Calculated properties

BiSbSeTe2 (space group Pm, monoclinic), sheet, 2-layer slab by HSE06@PBE (remark: doubtful) -> E_vac − E_CBM 4.29 eV
InRbTe2 (101) surface (space group I4/mcm, tetragonal), 8.5 Å slab by DFT-r2SCAN -> E_vac − E_CBM 3.12 eV
PbSe (space group Cmcm), sheet, 1 layer by HSE06@PBE -> E_vac − E_CBM 3.04 eV; vs observed: PbSe (Fm-3m): electron affinity = 4.2 eV
BiSc3SeTe5 (space group Cm, monoclinic), sheet, 1 monolayer by PBE+D3(BJ) (remark: doubtful) -> E_vac − E_CBM 4.22 eV
beta-germanium telluride (100) surface, 6.0 Å slab by DFT-r2SCAN -> E_vac − E_CBM 3.45 eV; vs observed: GeTe (R3m): electron affinity = 4.2 eV (2e+20 carriers per cm³, from Al-Al2O3-GeTe junction, tunnelling)
In4GaP5 (space group Imm2), (100) surface, 8.2 Å film by DFT-PBE -> E_vac − E_CBM 3.78 eV
HgSeTe2Zn2 (11-20) surface (space group P3m1, trigonal), 8.6 Å slab by PW91 -> E_vac − E_CBM 3.94 eV
AsPSiZn (010) surface (space group Cc, monoclinic), 11.6 Å slab by DFT-r2SCAN -> E_vac − E_CBM 4.59 eV